crystal, space group, system, theory, remark, result
stannite-type Cu2HgSiTe4, -, "point defect Li_Hg, growth conditions most conducive to defect formation", r2SCAN+rVV10 with HSE06 band edges, -, defect formation energy E^f for a mid-gap Fermi level 0.08 eV
cubic Y2O3, Ia-3, Ge on Y's site next to interstitial H, PBE0, -, metastable (−2/−3) CTL above the VBM 5.91 eV
kesterite Ag2GeSe4Zn, -, "point defect V_Ag, direct coordinates 0 0.5 0.25, Wyckoff symbol 2c", HSE06 hybrid DFT, -, acceptor ionization energy (0/−1) 0.04 eV; (0/−1) CTL below the CBM 1.21 eV
LaAlO3, -, "O migration by the vacancy mechanism, rhombohedral, charge +2", RPA+ on r2SCAN's orbitals, not checked against measurements, migration barrier for the shortest hop (2.68 Å) 0.75 eV
AlCdSbTe, "R3m, No. 160", point defect Li_Cd, HSE06 hybrid DFT, -, acceptor ionization energy (0/−1) 0.05 eV; (0/−1) CTL below the CBM 1.73 eV
B4Fe3NdO12, "R32, No. 155", "(11-23)-oriented surface, outermost layer 2 O, subsurface B, a half layer of Fe, O, a half layer of O, Fe, a half layer of B, O, a half layer of O and O, from the bulk band edges", r2SCAN+U, 4f levels left out, E_vac − E_VBM 7.09 eV
HfZrO4, Pc, "Si on Hf's site next to a vacancy of O, an ordered alloy", HSE06 hybrid DFT, shallow levels aren't counted, most positive stable net charge 2 e; lower limit of the stable charge-state range -2 e
Ga2Ni6Y3, "Im-3m, No. 229", "(211)-oriented surface, outermost layer 2 Y, subsurface 2 Ni (out of 3 Ni) and 2 Ga and, on the other side, outermost layer Y, subsurface Ni (out of 3 Ni) and Ni6Ga2", r2SCAN meta-GGA, -, avg. surface energy γ_s 1.71 J m⁻²; average isotropic surface stress (positive = tensile) 0.8 N/m